Calculated properties

| crystal | case | method | remark | result |
|---|---|---|---|---|
| C_i in an m-HfO2(010) stack between TiN(001) electrodes with 7.5 O/nm² in excess | interface #1, 0.7 Å from the electrode's outermost atomic layer, 9.4×10¹³/cm² | LAK | one site in one model; not checked against measurements | formation energy at the electrode's Fermi level (against graphite) 1.98 eV |
| Ti_Zr in an amorphous-ZrO2 stack between TiN(001) electrodes carrying 5.2×10¹⁴ additional O per cm² | 2.3 Å from the outermost atomic plane of the electrode at interface 1, coordinated by 1 N and 6 O, 8.6×10¹³ cm⁻² | HSE06 hybrid DFT | one site in one model; includes a wider rearrangement of the stack; a hybrid's energy for a metal is a doubtful reference; not checked against measurements | formation energy at the electrode Fermi energy with respect to hexagonal close-packed Ti and Zr 1.26 eV |
| N_O in the a-HfO2/a-SiO2 stack between TiN(001) contacts with 1.7 excess O per nm² | 5.0 Å from the electrode's outer plane at interface 1 (with the amorphous HfO2), in the amorphous HfO2, at a site bonded to 4 Hf, 8.6×10¹³ per cm² | HSE06 hybrid DFT | one site in one model; not checked against measurements | formation energy at the metal gate Fermi level, chemical potentials from N2 and O2 molecules 2.32 eV |
| interstitial H in a TiN(001)/a-Ta2O5/TiN(001) stack with an excess of 5.2 O per nm² | N = 8.6×10¹³ cm⁻², inside the electrode at 3.3 Å from interface 1 | DFT (PBEsol) | one site in one model; not checked against measurements | formation energy with the electron reservoir at the electrode Fermi level and H2 molecules as the atomic reservoir 2.08 eV |